First-principles data

[r2SCAN+SOC] monoclinic Ba2ThCu2S5 (C2/m), (010)-oriented surface, slab thickness = 6.1 Å (remark: doubtful: it includes the strain energy of another functional's geometry): surface energy = 0.9 J/m2
[PBEsol] orthorhombic Ti5Sb (Cmmm), (010)-oriented surface, slab thickness = 13.0 Å: surface energy = 2.3 J/m2
[SevenNet-0+D3(BJ) (machine-learned potential)] orthorhombic Li2ZrO3 (lithium zirconate) (Cmmm), (010)-oriented surface, slab thickness = 4.7 Å: surface energy = 0.9 J/m2
[PBEsol] rhombohedral NiAuSn6 (R-3), (10-10)-oriented surface, slab thickness = 3.7 Å: surface energy = 0.6 J/m2
[r2SCAN] La2GeS5 (Pbam), (100) surface, 11.6 Å film: surface energy = 0.5 J/m2
[HISS] orthorhombic TaRh2 (Cmcm), (001)-oriented surface, slab thickness = 7.8 Å (remark: doubtful: it includes the strain energy of another functional's geometry): surface energy = 2.8 J/m2
[r2SCAN+rVV10] cubic TaMn (Pm-3m), (110)-oriented surface, slab thickness = 8.6 Å: surface energy = 3.3 J/m2
[PBEsol] tetragonal Nb2Si (I4/mcm), (101)-oriented surface, slab thickness = 7.8 Å: surface energy = 2.6 J/m2
[PBEsol] monoclinic Bi2Se3 (bismuth selenide) (P21/m), (100)-oriented surface, slab thickness = 14.4 Å: surface energy = 0.1 J/m2
[WC] orthorhombic CoGeTe (Pbca), (001)-oriented surface, slab thickness = 16.5 Å (remark: doubtful: it includes the strain energy of another functional's geometry): surface energy = 1.1 J/m2
[SevenNet-l3i5 (machine-learned potential)] cubic CrRh3 (Pm-3m), (111)-oriented surface, slab thickness = 8.6 Å: surface energy = 1.9 J/m2
[r2SCAN] Fe2TlS2 (I4/mmm), (100) surface, 3.6 Å film: surface energy = 0.9 J/m2